DFT results

Compound & Case & Theory & Remark & ⁷¹Ga quadrupolar coupling constant C_Q [MHz] \\
\hline
indium gallium oxide (amorphous, 1 In per 5 Ga) & Ga atom (bonded to 4 O; 3.30 Å from the defect) at interstitial H (charge +1; as a hydroxyl; nearest metals Ga at 2.3 Å, In at 2.6 Å, Ga at 2.7 Å, In at 2.9 Å and In at 2.9 Å) & LAK on r²SCAN geometries & such values missed their lab check; a learned potential made the glass; the sign means little, as η is near 1 & 17.3 \\